a free-standing (110) film of 6 cation layers cut from tetragonal (P42/nmc) Hf0.5Zr0.5O2, indexed on a 3.6 × 3.6 × 5.2 Å cell, Hf and Zr in alternate planes, in-plane lattice relaxed, with areas as cut, bare by one-shot HSE06 on r2SCAN+rVV10 orbitals and geometries (remark: not checked against measurements; the k-mesh can miss a band edge) -> ionisation energy (mean of both faces) 8.43 eV, electron affinity (mean of both faces) 3.25 eV, calculated band gap (counting any surface states) 5.19 eV
a free-standing (010) film of 4 cation layers cut from polar orthorhombic (Pmn21) HfO2, indexed on a 3.4 × 5.1 × 3.8 Å cell, bare by one-shot HSE06 on r2SCAN+rVV10 orbitals and geometries (remark: this method missed its lab check; the k-mesh can miss a band edge) -> ionisation energy (from the bulk band edge, mean of both faces) 9.17 eV
slab model of the orthorhombic Pca21 ZrO2 (111) surface (free-standing, 2 cation layers), polar axis c, bare by HSE06 on r2SCAN+rVV10 geometries (remark: this method missed its lab check; the k-mesh can miss a band edge) -> ionisation energy (from the bulk band edge, polarization's positive face) 7.79 eV, ionisation energy (from the bulk band edge, polarization's negative face) 8.18 eV